Q: What does PET-OMAD-S (machine-learned potential) give for NbMoSi (space group P-62m)?
A: The elastic constant C44 is 119.4 GPa, the Poisson's ratio (Hill average) is 0.277, the longitudinal speed of sound in a polycrystal is 6.593 km/s, the transverse speed of sound in a polycrystal is 3.663 km/s and the elastic Debye temperature is 491.0 K.

Q: What does DFT-LDA give for AlZnRhIr (space group F4̄3m, cubic)?
A: The elastic constant C44 is 130.9 GPa, the Poisson's ratio (Hill average) is 0.287, the longitudinal speed of sound in a polycrystal is 5.599 km/s, the transverse speed of sound in a polycrystal is 3.059 km/s and the elastic Debye temperature is 432.2 K.

Q: What does PET-OMat-S (machine-learned potential) give for Co2Ni4AlGe5 (space group I4/mmm)?
A: The elastic constant C44 is 12.04 GPa, the Poisson's ratio (Hill average) is 0.443, the longitudinal speed of sound in a polycrystal is 4.353 km/s, the transverse speed of sound in a polycrystal is 1.395 km/s and the elastic Debye temperature is 203.1 K.

Task: estimate the PET-OMAD-S (machine-learned potential) result for Ga₂Ag₂MgSr (space group P3̄m1, trigonal).
Answer: elastic constant C44 23.60 GPa, Poisson's ratio (Hill average) 0.272, longitudinal speed of sound in a polycrystal 3.888 km/s, transverse speed of sound in a polycrystal 2.176 km/s and elastic Debye temperature 260.3 K

Q: What does CAM-B3LYP give for NiSr₂BaSi₂O₈ (space group P3̄m1, trigonal)?
A: The elastic constant C44 is 56.96 GPa, the largest spin moment on one atom is 1.788 μB, the Poisson's ratio (Hill average) is 0.266, the longitudinal speed of sound in a polycrystal is 6.308 km/s, the transverse speed of sound in a polycrystal is 3.563 km/s and the elastic Debye temperature is 500.2 K.

Q: What does DFT-LDA give for SnHgS2 (space group R-3m) (remark: doubtful: it relaxed to a cell whose proportions differ from the given one's by over 8%)?
A: The elastic constant C44 is 7.47 GPa and the Poisson's ratio (Hill average) is 0.316.

Q: What does PET-MAD-S 1.6 (machine-learned potential) give for ordered AgBr₀.₂I₀.₈ (space group I4/mmm, tetragonal)?
A: The elastic constant C44 is 7.98 GPa, the Poisson's ratio (Hill average) is 0.366, the longitudinal speed of sound in a polycrystal is 2.750 km/s, the transverse speed of sound in a polycrystal is 1.263 km/s and the elastic Debye temperature is 139.0 K.

Task: estimate the PET-OMat-S (machine-learned potential) result for RbMg4Bi3 (space group P4/mmm).
Answer: elastic constant C44 5.59 GPa, Poisson's ratio (Hill average) 0.290, longitudinal speed of sound in a polycrystal 2.486 km/s, transverse speed of sound in a polycrystal 1.352 km/s and elastic Debye temperature 138.9 K

Task: estimate the MACE-MPA-0 (machine-learned potential) result for BiSn₂Ca (space group P4/mmm, tetragonal).
Answer: elastic constant C44 16.36 GPa, Poisson's ratio (Hill average) 0.342, longitudinal speed of sound in a polycrystal 2.877 km/s, transverse speed of sound in a polycrystal 1.409 km/s and elastic Debye temperature 153.7 K

Q: What does MACE-MPA-0 (machine-learned potential) give for MnCo2Al4 (space group R-3m) (remark: not the ground state)?
A: The elastic constant C44 is 69.41 GPa, the Poisson's ratio (Hill average) is 0.253, the longitudinal speed of sound in a polycrystal is 6.871 km/s, the transverse speed of sound in a polycrystal is 3.953 km/s and the elastic Debye temperature is 550.9 K.

Task: estimate the PET-OMAD-S (machine-learned potential) result for GaAg₂ZnBa (space group I4mm, tetragonal).
Answer: elastic constant C44 19.00 GPa, highest zone-centre vibration of the computed cell 169.7 cm⁻¹, energy of mixing from BaZn3Ga and BaAg3Ga in the I4mm structure -18.91 meV/atom, Poisson's ratio (Hill average) 0.364, longitudinal speed of sound in a polycrystal 3.258 km/s and transverse speed of sound in a polycrystal 1.506 km/s

Q: What does HSE06 hybrid DFT give for Al₂CuNi (space group Fm3̄m, cubic)?
A: The elastic constant C44 is 115.1 GPa, the Poisson's ratio (Hill average) is 0.299, the longitudinal speed of sound in a polycrystal is 6.376 km/s, the transverse speed of sound in a polycrystal is 3.415 km/s and the elastic Debye temperature is 490.6 K.